Crystal & System & Theory & Remark & Result \\
\hline
decomposition of surface-bound CH$_{3}$C(C)C(C)CH$_{3}$ to surface-bound CH$_{3}$C(C)C(C)CH$_{2}$ and hydrogen adatom on Ru(0001) & - & rev-vdW-DF2 & - & length of the breaking C-H bond in the transition state 1.47 Å; magnitude of the imaginary vibrational wavenumber at the saddle point, slab kept rigid 703 cm^-1; q$_{ads}$(TS), net Bader charge -1.00 e; ΔZPE‡ (forward) -0.17 eV \\
bare (110) face of RuAl & surface Ru atom (bonded to 6 Al and 4 Ru, and to O and Mo of the adsorbate; 0.1 Å below the adsorbate-free surface's top heavy atom) beside reacted MoO2Cl2 (split into Cl2MoO (on Al and Ru) and O (on Al and Ru)), adsorbed at a surface density of 1.00 × 10¹⁴ per cm² & RPBE ΔSCF on r2SCAN+rVV10 geometries & its lab check passed, but had no case like this; other products may be lower & Ru 3d5/2 binding energy shift relative to the substrate peak 0.81 eV \\
amorphous Al$_{2}$O$_{3}$ film surface with an areal OH density of 7.2/nm² & reaction O-H* + MoOF4 → O-MoOF3* + HF at a full inhibitor layer of (dimethylamino)trimethylsilane (bound by SiMe3(NMe2) + H* → SiC3H9* + C2H7N; 2.7 per nm²), lateral cell area 1.11 nm², under 10 Pa of gas & transition-state theory on HSE06-D3(BJ)//r2SCAN+rVV10 & not checked against measurements; one patch of a glass that a learned potential made; the slab has a lower form; with estimated vibrations & log10(r$_{net}$ / s⁻¹) per site at 250 °C, competing reactions neglected -3.7; log10(r$_{net}$ / s⁻¹) per site at 400 °C, competing reactions neglected -2.9; log10(r$_{net}$ / s⁻¹) per site at 550 °C, competing reactions neglected -2.3 \\
amorphous SiO$_{2}$ film surface with an areal OH density of 4.1/nm² & reaction Mo(CO)6 → Mo(CO)5* + CO at a full inhibitor layer of HCOOH (bound by HCOOH + OH* → CHO2* + H2O; 4.1 per nm²), lateral cell area 1.45 nm², under 10 Pa of gas & transition-state theory on optB88-vdW//r2SCAN+rVV10 & not checked against measurements; an unconfirmed saddle; one patch of a glass that a learned potential made; the separated products may be too high; the slab has a lower form; with estimated vibrations & log10(r$_{net}$ / s⁻¹) per site at 150 °C, competing reactions neglected -9.0; log10(r$_{net}$ / s⁻¹) per site at 250 °C, competing reactions neglected -7.2; log10(r$_{net}$ / s⁻¹) per site at 350 °C, competing reactions neglected -6.0 \\
amorphous HfO$_{2}$ film surface with an areal OH density of 6.7/nm² & reaction SiMe3(NEt2) → SiMe3* + NEt2* (SiMe3(NEt2) = (diethylamino)trimethylsilane), lateral cell area 1.19 nm², under 10 Pa of gas & transition-state theory on ωB97M-V//r2SCAN+rVV10 & r2SCAN+rVV10 missed its lab check on sticking probabilities; a product has no bond to the surface, and might desorb; one patch of a glass that a learned potential made; the product can fall back, so it assumes a further step that takes 1 s; with estimated vibrations & log10(r$_{net}$ / s⁻¹) per site at 150 °C, competing reactions neglected -11.8; log10(r$_{net}$ / s⁻¹) per site at 250 °C, competing reactions neglected -12.8; log10(r$_{net}$ / s⁻¹) per site at 350 °C, competing reactions neglected -13.5; log10(r$_{net}$ / s⁻¹) per site at 450 °C, competing reactions neglected -14.0 \\
a Ge dangling bond (backed by three Ge) near the interface of SiO2 on Ge(001) & 0.7 Å into the Ge from interface 1, total charge 0, reaction: Ge• + H2 → Ge-H + H & r2SCAN + transition-state theory with a kT/h prefactor & one path at one site in one model; not checked against measurements & log10 of the ZPE-corrected forward rate constant in s⁻¹ at 125 °C -5.0; log10 of the ZPE-corrected forward rate constant in s⁻¹ at 400 °C 2.5 \\
decomposition of surface-bound COH to surface-bound CO and hydrogen adatom on Co(0001) & - & r2SCAN+rVV10//rev-vdW-DF2 & the same calculation in rev-vdW-DF2 missed its lab check & intrinsic activation energy of the surface step, from the adsorbed reactant 0.99 eV \\
6-atom cobalt cluster on the (0001) surface of titanium & most stable configuration found, no reaction with the surface & PBEsol & the same calculation in r2SCAN+rVV10 missed its lab check; a larger cell may hold a lower, longer shape; the program warned about an electronic state; the slab's magnetism may be an artefact; its magnetic state differs between methods & formation energy per metal atom (reference: bulk metal) -0.02 eV; E$_{b}$/n relative to isolated gas-phase atoms (positive = bound) 5.84 eV; energy to split into supported clusters of 4 and 2 atoms 0.22 eV; energy to split into supported clusters of 3 and 3 atoms 0.20 eV \\
F adatom on the bare β-Mo$_{2}$N(001) surface & adsorbate surface density 0.69 × 10¹⁸ m⁻² & r2SCAN+rVV10 & the surface is metastable, as it has a lower form; a bond of the surface opens & shortest bond from adsorbate F to surface Mo 1.92 Å \\
gaseous IrHF & name: fluorohydridoiridium & PBE0-D3(BJ)//ωB97X-D3(BJ) & not checked against measurements; a ground state's spin is unsure; not a one-electron transition, so may not be a spectrum's first strong band & vertical electron affinity (VEA) 1.57 eV \\
amorphous-phase Ga$_{2}$O$_{3}$ & Ga atom (with a share of the trapped electrons; neighbours O at 1.89, 1.98, 2.03 and 2.04 Å; nearest metal Ga at 2.45 Å; 1.5 Å from the defect) at an O vacancy (charge 0; the missing O was bonded to 3 Ga; nearest metals Ga at 1.4 Å, Ga at 1.5 Å, Ga at 2.3 Å, Ga at 3.2 Å and Ga at 3.6 Å) & r2SCAN ΔSCF & not checked against measurements; a learned potential made the glass & ΔE$_{B}$(Ga 2p) with respect to the pristine-film Ga average -0.92 eV \\
Pt vacancy in a stack of monoclinic HfO2(010) between Pt(111) electrodes & at interface 1, in the electrode monolayer next to the oxide, with 1 O–defect and 9 Pt–defect bonds, 9.4×10¹³ cm⁻² & LAK & one site in one model; run without spin; only its sign was checked against measurements & electron barrier shift (positive for an increase in effective work function) 0.06 eV \\